Calculated properties

r2SCAN on r2SCAN+rVV10 geometries gives a surface W atom (bonded to 10 W, and to Cl of the adsorbate; level with the adsorbate-free surface's top heavy atom; one of 10 alike) beside the adsorbed product of the step MoCl3* → MoCl2* + Cl* (earlier: MoCl5 dissociates at its bond to Cl, then the fragment gives Cl to the face) on bare W(110) (coverage 0.88 per nm²) (remark: one Cl had left the Mo atom beforehand, which the equation doesn't show; the product may have lower forms) a Q_Bader of W (ground state) of 0.16 e, a Bader charge on W in the core-hole state, including the charge of the hole of -0.40 e and a CLS_max − CLS_min for W 4f7/2 over like atoms (initial state) of 0.19 eV.

LAK on r2SCAN geometries gives an O atom (bonded to 4 Zn; 2.70 Å from the defect) at an O vacancy holding one H (charge +1; as H on metal; the missing O was bonded to 2 In and 1 Zn; nearest metals In at 2.1 Å, Zn at 2.5 Å, In at 2.6 Å, Zn at 2.9 Å and Zn at 3.7 Å) in amorphous InGaZnO4 with a low mass density of 4.75 g cm⁻³ (remark: such values missed their lab check; a learned potential made the glass) an electric quadrupole coupling constant C_Q of the O-17 nucleus of 2.24 MHz.

rev-vdW-DF2 on r2SCAN+rVV10 geometries predicts that one Ru atom on free-standing monolayer h-BN with a 21.8° tilt boundary of pentagons and heptagons, with B-B bonds (remark: the same calculation in r2SCAN+rVV10 missed its lab check) has a depth of the deepest binding site below the free-atom energy (positive if bound) of 2.23 eV, a ΔE_TS for atom permeation, referenced to the gas-phase atom of -0.07 eV, a most favorable site energy, adatom on the perfect sheet as reference of -1.08 eV and a transition-state energy of through-layer migration, adatom on the pristine layer as reference of 1.08 eV.

r2SCAN-D4/SMD//B3LYP-D4 predicts that the etch reaction of GeH2(GeH3)-GeH3 with NH4⁺/HF2⁻ (germanium cluster model, Ge-Ge bond breaking, aqueous) (direct reaction with 1 molar preassociated etchant, no adduct formed, 3 added explicit waters, not the lowest path identified) (remark: this method missed its lab check; rough, as a constrained structure stands in for a saddle; ωB97M-V's barriers for Ge and SiGe are far above those from measured etch rates) has a largest free energy barrier at 25 °C measured from the reactants or any preceding minimum of 162.1 kJ/mol.

HSE06 on r2SCAN geometries predicts that an O atom (neighbours In at 2.13 Å (which has 4 O), In at 2.28 Å (6 O), In at 2.31 Å (6 O), In at 2.35 Å (5 O); 2.76 Å from the defect) at an O vacancy (charge +1; the missing O was bonded to 2 In and 2 Zn; nearest metals Zn at 2.0 Å, In at 2.1 Å, In at 2.3 Å, Zn at 2.4 Å and In at 3.2 Å) in a-In–Ga–Zn–O with cation ratio In:Ga:Zn = 1:1:2 (remark: a learned potential made the glass; this form is never the stable one in HSE06) has a site-projected s spin magnetisation (PAW sphere) of 0.007 electrons and a p spin population ρ_p inside the atom's PAW sphere of 0.048 electrons.

DD-r2SCAN predicts that a substitutional Co impurity at the Ti site (Co_Ti) in anatase titanium dioxide (energetically preferred configuration in each charge state) (remark: the supercell may bias an open shell's anisotropy; not checked against measurements) has a change in formation energy per unit tensile biaxial strain in the (001) plane for charge state -2 with the Fermi level at the valence band maximum of -172 meV/% and a rate of change of formation energy with axial tensile strain, stress applied along [100] only, charge -2, electron chemical potential at the valence band maximum of -69 meV/%.

RPBE//r2SCAN+rVV10 predicts that the reaction 1/2 Cl2(g) → Cl(surface) on TiN(111), with a full layer of O in the places of the next N, after adsorbing 9.7 Cl per nm² (0.93 nm^2 surface supercell) (remark: not checked against measurements; a rebuilt layer, which a real surface needn't reach) has a mean ΔE_rxn from zero up to this coverage of -1.13 eV and an average reaction energy from 6.5 per nm² to this coverage of -0.61 eV.

optB86b-vdW on r2SCAN geometries predicts that vacancy-mediated migration of Ni in tetragonal TiAlN2 (I41/amd, #141) (atomically ordered alloy, impurity substituting for nitrogen and paired with a vacant nitrogen site) (remark: not checked against measurements; activation energies built on it missed their lab check) has a migration barrier in all three dimensions of 3.44 eV and a highest saddle-point energy for solute jumps, relative to the most stable solute–vacancy pair of 1.26 eV.

ωB97M-V/C-PCM//B3LYP-D4 predicts that the aqueous cleavage of the Ga-O bond of Ga(OH)2(H2O)-OSn(OH)3 (a cluster model of an oxide of In, Ga, Zn or Sn, such as IGZO or ITO) by OH⁻ (reactants plus 3 explicit H2O, etchant conc. 1 M, hydrolysis route) (remark: this method missed its lab check; includes the metal's uptake of water; the metal may hold too few waters; forms with a further bridge, which can be much lower, were left out) has a G(reactant complex) − G(separated reactants) at 25 °C of -139.8 kJ/mol, a transition-state Gibbs energy with respect to the separated reactants (Ga–O scission, 25 °C) of -112.2 kJ/mol and a Gibbs free energy of the product complex relative to the separated reactants at 25 °C of -109.9 kJ/mol.

HSE06 (relaxed in HSE06) predicts that interstitial H in a non-crystalline In-Ga-Zn mixed oxide (In:Ga:Zn = 1:4:1 by moles of metal) (site-averaged) (remark: a learned potential made the glass; not checked against measurements; the RPA puts such levels lower in energy; some of its traps are shallow in r2SCAN, and may ionise in a larger cell) has a (+/-) thermodynamic transition level below the conduction band edge of -0.31 eV and a (+1/-1) charge transition level below the conduction band minimum, after any downhill hop in each charge state of -0.33 eV.

harmonic transition-state theory on optB88-vdW//rev-vdW-DF2 predicts that the reaction H2* → 2 H* on Mo(110) precovered with 6.2 Br per nm² (1.12 nm² cell) (remark: the same calculation in rev-vdW-DF2 missed its lab check on clean surfaces' barriers) has a log10(k_f/s⁻¹) at 200 °C of 12.6, a log10(k_f/s⁻¹) at 300 °C of 12.6, a log10(k_f/s⁻¹) at 400 °C of 12.7, a log₁₀(k_−1/s⁻¹), reverse step, per site with θ = 1 for each reacting adsorbate, T = 300 °C of 5.7 and a log10 γ (reaction probability per gas-phase collision with the surface, no blocking by the layer, 300 °C) of -0.2.

LDA on PBEsol geometries gives the amorphous phase of Rh80N20 (from a melt-quench simulation) (remark: some light atoms bonded to each other; a learned potential made the glass) a DOS at E_F of 1.2 states/(eV atom).

DFT-r2SCAN predicts that cubic C (carbon) (Fd-3m, #227) (under [100] uniaxial compressive stress) has a small-strain Young's modulus of 1093 GPa.

RPBE + a wind-force scattering model gives a single Si self-diffusion hop by the vacancy mechanism in orthorhombic PtSi (platinum silicide) (Pnma, #62) (d = 3.61 Å, Δ(x, y, z) = (0, -1, 0) in fractional coordinates) (remark: the same calculation in r2SCAN missed its lab check; the crystal distorts easily, so it may depend on the cell; its sign is often wrong in transition metals) a wind effective charge–resistivity product K for current along the hop direction (negative if the atom is pushed with the electrons) of -146 μΩ-cm.

rev-vdW-DF2 gives the elementary step CH3CH2OH* → CH3CH2O* + H* on Ru(0001) precovered with 1.9 cyclopentadienyl groups per nm² (cell cross-section 1.59 nm^2) (remark: not checked against measurements) an energy of reaction with all species adsorbed separately of -0.68 eV.

B2GP-PLYP-D3(BJ)//ωB97X-D3(BJ) predicts that gaseous SiH2(CF3) (name: dihydrido(trifluoromethyl)silicon) has an adiabatic EA of 2.11 eV.